{"compound": "MnNb3O4", "space_group": "Pm-3n", "method": "r2SCAN", "modulus of rigidity [GPa]": 107, "Young's modulus (Y) [GPa]": 275}
{"compound": "RbZr4O2N3", "space_group": "No. 194", "method": "r2SCAN", "computed energy band gap [eV]": 0.00}
{"compound": "TlAsO3", "space_group": "R-3", "method": "HSE06", "computed minimum direct energy gap [eV]": 3.39}
{"compound": "Ca3Lu2Ge3O12 garnet", "method": "r2SCAN", "B0 [GPa]": 122}
{"compound": "InRhS3", "space_group": "R3m", "method": "optB88-vdW", "mean atomic volume [Å³ per atom]": 21.3}
{"compound": "YAu2", "space_group": "I4/mmm", "system": "(110) surface", "method": "r2SCAN", "electron work function [eV]": 3.76}
{"compound": "CuIrTe2", "space_group": "No. 166", "method": "r2SCAN+rVV10", "density ρ [g/cm^3]": 10.03, "formation energy ΔEcp relative to the most competing phases [meV/atom]": 123, "cohesive energy per atom [eV/atom]": 4.32, "DOS(EF) [per eV per atom]": 0.18}
{"compound": "Ce2Pt6Ga", "space_group": "No. 12", "method": "r2SCAN", "ΔHf [eV/atom]": -1.02}
{"compound": "TiO(SO4)", "space_group": "P4/n", "method": "r2SCAN+U", "computed energy band gap [eV]": 3.78}
{"compound": "Pb2ZnSeF4", "space_group": "No. 44", "method": "DD-r2SCANH with spin-orbit coupling", "smallest vertical gap relative to the band gap Eg, both from DD-r2SCANH [eV]": 0.00}
{"compound": "Hf5N2", "space_group": "No. 15", "method": "r2SCAN", "density ρ [g/cm^3]": 13.26, "formation energy ΔEcp relative to the most competing phases [meV/atom]": 24, "cohesive energy per atom [eV/atom]": 7.07, "DOS(EF) [per eV per atom]": 0.56}
{"compound": "NaCaNd3GeS4", "space_group": "No. 8", "method": "r2SCAN", "density ρ [g/cm^3]": 4.64, "formation energy ΔEcp relative to the most competing phases [meV/atom]": 66}
{"compound": "BaSnSi5N8", "space_group": "No. 8", "system": "Si-site B (B_Si)", "method": "r2SCAN, against HSE06's band edges", "donor depth below Ec [eV]": 3.92, "acceptor transition level relative to the valence band maximum [eV]": 1.48, "min(ET − EV, EC − ET) for the deepest defect level [eV]": 1.48}
{"compound": "K3HgInS4", "space_group": "No. 19", "method": "r2SCAN", "ΔHf [eV/atom]": -1.06}
{"compound": "lithium oxide (Li2O)", "space_group": "No. 136", "method": "r2SCAN", "B0 [GPa]": 71, "experiment": "Li2O (anti-fluorite, Fm-3m): bulk modulus 90 GPa"}
{"compound": "Rh2CuBi6", "space_group": "Cm", "method": "r2SCAN", "net spin moment [Bohr magnetons per atom]": 0.00}